{"compound": "CdPb4Se5", "space_group": "No. 87", "method": "PET-MAD-S 1.6 (machine-learned potential)", "average volume per atom [Å^3/atom]": 28.3}
{"compound": "PbCoTi2", "space_group": "No. 216", "method": "PBEsol+DMFT", "largest paramagnetic-state d-shell local moment at long times [Bohr magnetons]": 1.357, "maximum equal-time d-shell moment [Bohr magnetons]": 2.029}
{"compound": "ordered MgS0.5Se0.5", "space_group": "No. 122", "system": "-1% biaxial strain parallel to (001)", "method": "DFT-r2SCAN", "out-of-plane strain ε_⊥ for the (001) orientation [%]": 1.358}
{"compound": "Sc2Se2Te", "space_group": "Immm", "method": "MACE-MPA-0+D3(BJ) (machine-learned potential)", "E_form [eV atom⁻¹]": -1.57}